Calculated properties

formula	space group	case	theory	remark	result
Zn	Fm-3m	-	SCAN	-	density of states within about 0.2 eV of the Fermi level 0.282 states/eV per atom; mean Fermi velocity 14.63 10⁵ m/s
TiTaN$_2$ (titanium tantalum nitride)	No. 59	lattice fixed to that of TiMoN$_2$	r²SCAN	-	density of states within about 0.2 eV of the Fermi level 0.351 states/eV per atom
SrCuIn3	I4mm	on the lattice of LaCuIn3	WC	-	density of states within about 0.2 eV of the Fermi level 0.366 states/eV per atom
Ti$_4$Al$_3$ intermetallic	No. 139	lattice fixed to that of V$_4$Al$_3$	rSCAN	-	density of states within about 0.2 eV of the Fermi level 1.085 states/eV per atom
LaNiZnGe (lanthanum nickel zinc germanide)	No. 160	-	HSE	-	density of states within about 0.2 eV of the Fermi level 0.473 states/eV per atom; mean Fermi velocity 5.104 10⁵ m/s
CaYZn2Ge2	P-3m1	-	HSE	-	density of states within about 0.2 eV of the Fermi level 0.280 states/eV per atom; shear modulus (Hill average) 44.55 GPa; Young's modulus (Hill average) 108.6 GPa; elastic constant C11 161.2 GPa; elastic constant C12 32.45 GPa; elastic constant C13 38.48 GPa
Cu$_3$In$_2$ intermetallic	No. 164	-	MS1	-	density of states within about 0.2 eV of the Fermi level 0.236 states/eV per atom
L12 TiPd$_3$	-	+0.75% (111) biaxial strain	AM05	doubtful: the average over energy may be far from the value at the Fermi level itself, and can even change the other way	density of states within about 0.2 eV of the Fermi level 0.625 states/eV per atom